First-principles data

Formula	System	Method	Remark	Effective electron correlation energy, U_eff, of the defect in charge state 0 [eV]	Effective electron correlation energy, U_eff, of the defect in charge state -1 [eV]
V_O near the interfaces of SiO2 on the two polar faces of 4H-SiC	a-SiO2/4H-SiC(000-1) C-face, interface 2, 1.7 Å into the a-SiO2, site bonded to 2 Si	HSE06	one site in one model; involves a charge that breaks a bond of the interface's own; this method missed its lab check	1.68	0.92